First-principles data

| Compound | Space group | Case | Theory | Remark | Result |
|---|---|---|---|---|---|
| cubic CoSi2 | #225 | Mg interstitial (Mg(i)) | optB86b-vdW on r2SCAN geometries | not checked against measurements | impurity formation energy of Mg with μ_Mg = E_bulk(Mg) 1.37 eV |
| Si | - | C interstitial (C(i)), charge state 0, 1×10²⁰ defects per cm³ | HSE06 (partly with r2SCAN force constants) + T-matrix and Boltzmann transport | the same calculation in r2SCAN missed its lab check; rough, as its electronic state depends on the k-points; rough, as an atom is too loosely held to be harmonic | κph at T = 200 K 94.8 W/(m·K); κph at T = 400 K 55.4 W/(m·K); κph at T = 600 K 40.3 W/(m·K) |
| BH3 on clean α-Al2O3(0001) | - | intact molecule, surface coverage 0.73 nm^-2 | HSE06-D3//r2SCAN+rVV10 | not checked against measurements; counts from the monomer, though the vapour can be largely dimers | binding energy to the surface (negative if bound) -1.99 eV |
| polar orthorhombic (Pca21) Hf0.5Zr0.5O2 with La on 6.25% of the cation sites and compensating vacancies on 1.56% of the O sites | - | (111) film at -2% biaxial strain, one quasi-random Hf15Zr15La2O63 cell, single domain, axis 1 the long one and 3 along the polarization as counted from fluorite | DFT (LDA) | not checked against measurements | e33 piezoelectric coefficient -2.21 C/m2; e31 piezoelectric coefficient -0.81 C/m2; e32 piezoelectric coefficient -1.76 C/m2; e15 piezoelectric coefficient -0.18 C/m2; e24 piezoelectric coefficient 0.78 C/m2 |